Computed values

ωB97M-V//r²SCAN+rVV10 predicts that the etch step (*N)2(*NH)Si(NH2) + HCl(g) + H2O(g) → (*N)2(*NH)SiCl + H2O(g) + NH3(g) (HCl replacing NH2, with H2O as the proton's relay) on β-Si₃N₄(0001) with a NH₂ coverage of 6.0 nm⁻² and a NH coverage of 6.0 nm⁻² (1.50 nm² cell) (remark: not checked against measurements; a proton is already shared or passed in the adsorbed state) has a ΔEco-ads of the two molecules prior to reaction (negative means binding) of -1.62 eV.